Simulation summary

hafnium tungstate (C2/c), gap: HSE06, wavelength: 589, thickness: 500 by r2SCAN with independent particles and HSE06's gap, where absorption reaches 1 per μm -> absorption onset (α = 1 μm⁻¹) 5.30 eV
Ca3Ti2O7 (Cmc21), gap: HSE06, wavelength: 589, thickness: 500 by r2SCAN with independent particles and HSE06's gap, where absorption reaches 1 per μm (remark: by direct transitions alone, 0.14 eV above the indirect gap) -> absorption onset (α = 1 μm⁻¹) 4.23 eV
wurtzite-stannite CdCu2Se4Si, gap: HSE06, wavelength: 589, thickness: 500 by r2SCAN with independent particles and HSE06's gap, where absorption reaches 1 per μm -> absorption onset (α = 1 μm⁻¹) 1.73 eV
La2MgTiO6 (P21/c), gap: HSE06, wavelength: 589, thickness: 500 by r2SCAN+U with independent particles and HSE06's gap, where absorption reaches 1 per μm -> absorption onset (α = 1 μm⁻¹) 5.08 eV
GaInMgO4 (R3m), gap: HSE06, wavelength: 589, thickness: 500 by r2SCAN with independent particles and HSE06's gap, where absorption reaches 1 per μm (remark: by direct transitions alone, 0.19 eV above the indirect gap) -> absorption onset (α = 1 μm⁻¹) 3.94 eV